With r²SCAN, we obtain for HfZrAs2 (P-3m1) an average volume per atom of 20.1 Å³/atom.